Simulation summary

formula, system, functional, remark, result
In-Zn-O in the amorphous phase (In:Zn at. ratio 1:2), "In atom (bonded to 5 O; to 4 O without the defect; 3.22 Å from the defect) at an O vacancy (charge +2; the missing O was bonded to 1 In and 3 Zn; nearest metals Zn at 1.6 Å, Zn at 2.2 Å, Zn at 2.2 Å, In at 3.2 Å and In at 3.3 Å)", LAK on r2SCAN geometries, "such values missed their lab check, which had only other elements; a learned potential made the glass; includes a lasting rearrangement of the glass", nuclear quadrupole interaction constant C_Q(¹¹⁵In) 185 MHz
amorphous In-Zn oxide (In:Zn = 5:1), "In atom (bonded to 5 O; 2.91 Å from the defect) at interstitial H (charge -1; as H on metal; nearest metals In at 1.9 Å, In at 2.0 Å, In at 2.9 Å, In at 3.1 Å and In at 3.3 Å)", LAK on r2SCAN geometries, "such values missed their lab check, which had only other elements; a learned potential made the glass; usually not the lowest form at this charge; includes a lasting rearrangement of the glass; the sign means little, as η is near 1", nuclear quadrupole interaction constant C_Q(¹¹⁵In) -175 MHz
amorphous In-Ga oxide (In:Ga = 2:1), "In atom (bonded to 6 O at 2.06 to 2.37 Å) (the higher in coupling of 2 such), defect-free, quenched sample 4", r2SCAN with semicore states, "such values missed their lab check, which had only other elements; a learned potential made the glass", nuclear quadrupole interaction constant C_Q(¹¹⁵In) 318 MHz
amorphous phase of In-Ga-Zn-O with 5:1:6 cation stoichiometry, "In atom (bonded to 5 O; 3.59 Å from the defect) at an O vacancy with one H 2.7 Å away (charge -1; as H on metal; the missing O was bonded to 1 In and 3 Zn; the metals nearest to the vacant site are Zn at 1.6 Å, Zn at 1.8 Å, In at 2.0 Å, Zn at 2.2 Å and Zn at 3.1 Å)", DFT-r2SCAN, "such values missed their lab check, which had only other elements; a learned potential made the glass; it may ionize in a larger cell; metals trap two of the electrons, and in HSE06 such forms are almost never as stable as charge +1", nuclear quadrupole interaction constant C_Q(¹¹⁵In) -210 MHz; asymmetry parameter of the nuclear quadrupole interaction 0.66
amorphous In2O3, "In atom (neighbours O at 2.04, 2.14, 2.18, 2.21 and 2.45 Å; H at 1.87 Å; nearest metal In at 3.27 Å; 1.87 Å from the defect) at an O vacancy holding one H (charge -1; as H on metal; the missing O was bonded to 3 In; nearest metals In at 1.7 Å, In at 1.9 Å, In at 2.2 Å, In at 3.3 Å and In at 3.7 Å)", HSE06 on r2SCAN geometries, "such values missed their lab check, which had only other elements; a learned potential made the glass; the structure isn't a minimum in HSE06; it may ionize in a larger cell; metals trap two of the electrons, and in HSE06 such forms are almost never as stable as charge +1", nuclear quadrupole interaction constant C_Q(¹¹⁵In) 314 MHz; asymmetry parameter of the nuclear quadrupole interaction 0.73
amorphous In-Ga oxide (In:Ga = 1:5), "In atom (bonded to 5 O; 3.94 Å from the defect) at an O vacancy holding two H (charge 0; as two H on metals; the missing O was bonded to 3 Ga; nearest metals Ga at 1.9 Å, Ga at 2.0 Å, Ga at 2.1 Å, Ga at 3.7 Å and Ga at 3.9 Å)", HSE06 on r2SCAN geometries, "such values missed their lab check, which had only other elements; a learned potential made the glass", nuclear quadrupole interaction constant C_Q(¹¹⁵In) 107 MHz
In-Zn-O in the amorphous phase (In:Zn at. ratio 2:1), "In atom (bonded to 5 O; 3.02 Å from the defect) at interstitial H (charge -1; as H on metal; nearest metals Zn at 1.7 Å, In at 2.1 Å, In at 2.2 Å, In at 3.0 Å and In at 3.0 Å)", LAK on r2SCAN geometries, "such values missed their lab check, which had only other elements; a learned potential made the glass; usually not the lowest form at this charge", nuclear quadrupole interaction constant C_Q(¹¹⁵In) 109 MHz
In-Ga-O in the amorphous phase (In:Ga at. ratio 1:2), "In atom (bonded to 4 O; to 5 O without the defect; 2.53 Å from the defect) at an O vacancy (charge 0; the missing O was bonded to 2 In and 1 Ga; nearest metals In at 1.8 Å, Ga at 1.8 Å, In at 2.5 Å, Ga at 3.6 Å and Ga at 3.6 Å)", LAK on r2SCAN geometries, "such values missed their lab check, which had only other elements; a learned potential made the glass", nuclear quadrupole interaction constant C_Q(¹¹⁵In) -330 MHz